r²SCAN gives Sc3MgB8 (P6/mmm) an E_form of -0.72 eV/atom.
HSEsol gives tetragonal MgAl₂Te₄ (I4̄) an E_form of -0.70 eV/atom.
r²SCAN predicts that the (110) tetragonal MoReSi₂ surface (P4mm) has a surface formation energy of 2.34 J m⁻².
G0W0@r2SCAN (with r2SCAN's spin-orbit coupling added) gives trigonal BaRe₂O₈ (P31m) a calculated G0W0+SOC direct band gap of 7.01 eV and a calculated energy difference between the lowest direct and fundamental quasiparticle gaps (G₀W₀ including spin–orbit coupling) of 0.00 eV.
HSE predicts that tetragonal Bi₄O₄SeCl₂ (I4/mmm) has a calculated minimum direct band gap of 2.34 eV, a mass density of 8.23 g cm⁻³ and an energy relative to competing phases of 7 meV atom⁻¹.
r²SCAN predicts that rhombohedral Y₂Si₇O₂ (R3̄m) has a mass density of 3.32 g cm⁻³, an energy relative to competing phases of 39 meV atom⁻¹ and an energy of cohesion of 5.49 eV/atom.
HSE gives PbY4Si3O13 (P63) a calculated minimum direct band gap of 6.13 eV and a calculated Eg (with SOC) of 5.32 eV.
r2SCAN+rVV10 gives monoclinic BaPbV₂O₇ (Cc) a total magnetic moment per atom of 0.00 μB/atom.
HSE gives trigonal ZnAl₄P₄S (P3m1) (remark: or more) an effective mass m* of electrons along the axis of largest mass from the HSE06 hybrid functional of 50 m₀.
r²SCAN predicts that monoclinic Ti₃Pt₃GaGeSi (Cm) has an E_form of -0.94 eV/atom.
r²SCAN gives the (171̄) monoclinic PdB₅P₇O₂₆ surface (P2) (remark: may be polar) a surface formation energy of 0.96 J m⁻².
r2SCAN, for the best-conducting or the mean polarisation predicts that tetragonal Sr₂TiWN₄ (P4mm) has an energy of the lowest-lying plasmon mode for the most conducting or the mean polarization of 2.41 eV.